At the r2SCAN level, rhombohedral RuTlF6(11-20) (R-3m) (d_slab = 3.9 Å) shows a γ_surf of 0.12 J m⁻².
At the PET-OMat-S (machine-learned potential) level, the (001) surface of Ta8Nb3 (C2/m) (10.9 Å film) shows a γ_surf of 2.57 J m⁻².